Computed values

We ran r2SCAN+rVV10 on Zn4SeS3 (P-43m) and found that its magnetic moment is 0.00 μB/atom.
When Zr2CuSi2 (C2/m) is calculated with r2SCAN, the bulk modulus B0 is 153 GPa.